Calculated properties

When valence-band holes in TiP-type HfAs [P6_3/mmc, no. 194] is calculated with HSE06 + SOC, the thermopower S with 1e+18 carriers/cm³ at 600 K is -28 μV/K, the thermopower S with 1e+19 carriers/cm³ at 600 K is -28 μV/K, the thermopower S with 1e+20 carriers/cm³ at 600 K is -26 μV/K and the thermopower S with 1e+21 carriers/cm³ at 600 K is 2 μV/K.

When electrons in LuBiO3 [C2/c] is calculated with r²SCAN + SOC, the max. power factor/τ (Seebeck magnitude ≥ 100 μV/K, T = 300 K) is 3.7 ×10¹⁰ W/(m K² s) and the max. power factor/τ (Seebeck magnitude ≥ 100 μV/K, T = 600 K) is 15 ×10¹⁰ W/(m K² s).

We ran r²SCAN + SOC on holes in ThCu2Si2 [I4/mmm] (remark: The undoped crystal's own electrons and holes change the coefficient by 10 μV/K or more up to 10²¹ per cm³ at 300 K, up to 10²¹ at 600 K and up to 10²¹ at 900 K, and the second set's often at heavier doping and lower temperature too. Those values, of which some even have their sign reversed, hang on the overlap, and on giving electrons and holes the same relaxation time. r2SCAN can close a real gap) and found that its thermopower S with 1e+18 carriers/cm³ at 300 K is 3 μV/K, its thermopower S with 1e+19 carriers/cm³ at 300 K is 3 μV/K, its thermopower S with 1e+20 carriers/cm³ at 300 K is 3 μV/K and its thermopower S with 1e+21 carriers/cm³ at 300 K is 5 μV/K.

When TaBaS3 [P6_3/mmc, no. 194] is calculated with r2SCAN meta-GGA, the E_form is -1.75 eV/atom.

When Mo4ErNa5O16 [I4_1/a, no. 88] (at a temperature of 300 K) is calculated with r2SCAN meta-GGA, the κ_L,a is 1.5 W m-1 K-1, the phonon thermal conductivity along b is 1.5 W m-1 K-1 and the lattice thermal conductivity along the c axis is 1.4 W m-1 K-1.

We ran r²SCAN + SOC on Ca4BaTe5 [C2/m, no. 12] and found that its equilibrium electron-hole pair density of the undoped crystal at 900 K is 3.3e+15 cm⁻³.

When MgTiF6 [Fm-3m] is calculated with r2SCAN meta-GGA, the E_above_hull is 0.0 meV per atom, the atomisation energy per atom is 5.22 eV/atom and the D_calc is 2.72 g/cm³.

When Ca5Sb3F [I4/mcm, no. 140] is calculated with r²SCAN+rVV10 and r²SCAN, the frequency of the most intense Raman mode is 278 cm-1, the area fraction of the most intense Raman line in per cent is 36, the scattering efficiency of the strongest Raman line is 6100 ×10⁻⁹ per cm per sr, the Raman efficiency (total) is 17000 ×10⁻⁹ per cm per sr and the orientationally averaged clamped-ion permittivity is 9.35.

We ran HSE06 hybrid DFT on Fe4YLa3O12 [Pm, no. 6] and found that its electronic contribution to the dielectric constant is 5.18, its refractive index n is 2.28, its birefringence magnitude is 0.027, its optical reflectivity at photon energies below E_g is 0.152 and its α_el is 33.4 Å³ per formula unit.

We ran r²SCAN + SOC on electrons in Sr2NF [Fd-3m] and found that its thermopower S with 1e+18 carriers/cm³ at 600 K is -470 μV/K, its thermopower S with 1e+19 carriers/cm³ at 600 K is -275 μV/K and its thermopower S with 1e+20 carriers/cm³ at 600 K is -111 μV/K.

We ran r²SCAN + SOC on holes in La2Ag2O2TeSe [P4mm] and found that its thermopower S with 1e+18 carriers/cm³ at 900 K is 642 μV/K, its thermopower S with 1e+19 carriers/cm³ at 900 K is 445 μV/K, its thermopower S with 1e+20 carriers/cm³ at 900 K is 261 μV/K and its thermopower S with 1e+21 carriers/cm³ at 900 K is 125 μV/K.

We ran r²SCAN+U on BiMnO5As [P-1, no. 2] and found that its rms atomic displacement of bismuth per Cartesian direction at 298 K is 0.089 angstrom, its rms atomic displacement of manganese per Cartesian direction at 298 K is 0.095 angstrom, its rms atomic displacement of arsenic per Cartesian direction at 298 K is 0.081 angstrom and its rms atomic displacement of oxygen per Cartesian direction at 298 K is 0.104 angstrom.

When Sc3AsSe2 [Immm, no. 71] is calculated with r2SCAN meta-GGA, the average self-force constant of Sc is 92 N/m, the average self-force constant of As is 164 N/m and the average self-force constant of Se is 119 N/m.

When Al2SbAs [I-42d, no. 122] is calculated with r²SCAN+rVV10 and r²SCAN, the frequency of the strongest IR mode is 342 cm-1, the I_IR of the strongest band is 695 km/mol, the ΣI_IR is 1176 km/mol and the highest polar LO phonon frequency is 371 cm-1.

We ran HSE06 + SOC on electrons in KNO3 [R3m] and found that its thermopower S with 1e+18 carriers/cm³ at 600 K is -721 μV/K, its thermopower S with 1e+19 carriers/cm³ at 600 K is -523 μV/K, its thermopower S with 1e+20 carriers/cm³ at 600 K is -326 μV/K and its thermopower S with 1e+21 carriers/cm³ at 600 K is -143 μV/K.

When holes in Zn5Te4Se [P3m1] is calculated with r²SCAN + SOC (remark: The undoped crystal's own electrons and holes change the coefficient by 10 μV/K or more up to 10¹⁸ per cm³ at 900 K, and the second set's often at heavier doping and lower temperature too. Those values hang on the gap, and on giving electrons and holes the same relaxation time. r2SCAN usually makes a gap too narrow. HSE06 gives these bands a gap of 1.22 eV), the thermopower S with 1e+18 carriers/cm³ at 900 K is 470 μV/K, the thermopower S with 1e+19 carriers/cm³ at 900 K is 333 μV/K, the thermopower S with 1e+20 carriers/cm³ at 900 K is 179 μV/K and the thermopower S with 1e+21 carriers/cm³ at 900 K is 78 μV/K.